First-principles data

Task: estimate the GGA-PBE result for the (010) surface of TiVO4 in Pc (9.1 Å film) (remark: doubtful: it includes the strain energy of another functional's geometry).
Answer: specific surface energy 0.59 J/m²

Task: estimate the HSE03 result for the neutral In vacancy (V$_{In}$) in trigonal ScCu$_{2}$InO$_{4}$ in P$\bar{3}$m1 (-1% biaxial strain in the (0001) plane, 32-atom supercell).
Answer: theoretical maximum gap around the Fermi energy 1.733 eV, theoretical energy of the lowest unoccupied state relative to the highest occupied state 0.000 eV, total spin moment per cell 3 Bohr magnetons and highest spin moment of any atom 0.300 Bohr magnetons

Q: What does PBE+D3(BJ) give for the neutral Bi vacancy (V$_{Bi}$) (site 3 of 3) in triclinic Bi$_{3}$SbTe$_{6}$ in P1 (30-atom simulation cell, with respect to the elemental phases)?
A: The defect formation enthalpy ΔH$_{f}$ is 2.20 eV.

Q: What does GGA-PBE give for the (001) surface plane of monoclinic MgPb in C2/m (thickness t = 5.4 Å)?
A: The theoretical band gap is 0.00 eV.

Task: estimate the PBE+D3(BJ) result for the (0001) surface plane of trigonal tellurium in P3$_{1}$21 (thickness t = 6.0 Å).
Answer: specific surface energy 0.36 J/m²

Task: estimate the GGA-PBEsol result for the (110) surface of thortveitite (Sc2Si2O7) in C2/m (5.1 Å film).
Answer: ionization energy 7.01 eV

Task: estimate the DFT-LDA result for the neutral Ag vacancy (V$_{Ag}$) in cubic Li$_{3}$Ag in Fm$\bar{3}$m (supercell of 32 atoms).
Answer: mean radial shift ⟨Δr⟩ of the defect's first neighbours (negative if inward) -0.047 Å and largest atomic shift in the host crystal 0.189 Å

Task: estimate the PBE+D3(BJ) result for a 2D sheet of monoclinic HfSSe in C2/m (5 ML).
Answer: hole effective mass m$_{h}$* harmonically averaged over directions 0.176 m_0

Task: estimate the r²SCAN result for cubic Ca$_{6}$SiGeN$_{2}$ in Fm$\bar{3}$m.
Answer: density of states N(E) averaged over approximately E$_{F}$ ± 0.4 eV 0.653 states/eV per atom, Hill-averaged shear modulus G$_{H}$ 41.69 GPa, VRH Young's modulus 102.0 GPa, mixing energy relative to Ca$_{3}$GeN and Ca$_{3}$SiN in the Pm$\bar{3}$m structure 0.005 meV/atom, Hill-averaged Poisson ratio 0.224 and longitudinal sound speed in the polycrystalline material 6.475 km/s

Q: What does GGA-PBE give for CuAu-ordered GaAlAs$_{2}$?
A: The K$_{0}$ is 64 GPa.

Task: estimate the PBE+D3(BJ) result for rhombohedral BiSbSeS$_{2}$ in R3m.
Answer: formation energy -0.40 eV atom⁻¹

Experimentally, CsCl (Pm-3m) has a formation enthalpy of -443 kJ/mol (298 K).
Q: What does GGA-PBE give for alpha-cesium chloride in Pm$\bar{3}$m?
A: The formation energy is -2.20 eV atom⁻¹.

Task: estimate the DFT-LDA result for trigonal V$_{2}$Sn$_{2}$S$_{6}$TeSe in P3m1.
Answer: net spin moment 0.18 μB per atom

Q: What does SCAN give for Ge3SSeTe in Cm, monoclinic?
A: The theoretical band gap is 0.40 eV.

Task: estimate the r²SCAN result for orthorhombic ZrScAg$_{5}$Hg in Amm2.
Answer: average nearest-neighbor distance around Ag (CN = 12) 2.990 Å

Q: What does r2SCANh give for Al substituting for C (site 2 of 2) in GeC3O8 in C2 (1 in 6)?
A: The theoretical maximum gap around the Fermi energy is 5.030 eV, the theoretical energy of the lowest unoccupied state relative to the highest occupied state is 0.921 eV, the total spin moment per cell is 1 Bohr magnetons and the highest spin moment of any atom is 0.350 Bohr magnetons.